{"formula": "Ta2AsP", "sg": "Imm2", "case": "(100) surface, 8.4 Å film", "xc": "DFT-PBE", "surface energy [J/m²]": 2.40}
{"formula": "(001) GeSiO4 surface", "sg": "C2", "case": "19.0 Å thin film", "xc": "DFT-r2SCAN", "surface energy [J/m²]": 1.39}
{"formula": "Sn3SeTe2", "sg": "C2/m", "xc": "TPSS", "calculated band gap [eV]": 0.00}
{"formula": "CsBiF6", "sg": "R-3", "case": "(11-20) surface, 8.0 Å film", "xc": "DFT-PBEsol", "ionization energy [eV]": 9.65}